DFT results

Formula, Case, Theory, Remark, Mean length of the bonds involved in the stretch [angstrom]
α-cristobalite SiO2(101) with 4.9 single silanols per nm², "band of the symmetric Zr-C stretch of CH bonded to two C and Zr (mixed with the skeletal bend at Zr bonded to five C, two N and O; one mode per cell) at the reacting site after the step O-SiMe3* + ZrCp(NMe2)3 → O-Zr(C5H5)(NMe2)2* + SiMe3(NMe2) (earlier: SiMe3(NMe2) binds at O-H and loses NMe2 as HNMe2), 1.6 nm² cell", rev-vdW-DF2, the product may have lower forms, 2.523